Calculated properties

We ran SevenNet-0 (machine-learned potential) on NaTi₂TaO₆ in R3̄ and found that its shear modulus (Hill average) is 44.44 GPa, its Young's modulus (Hill average) is 114.5 GPa, its elastic constant C11 is 163.8 GPa, its elastic constant C12 is 60.90 GPa, its elastic constant C13 is 49.31 GPa and its elastic constant C33 is 163.4 GPa.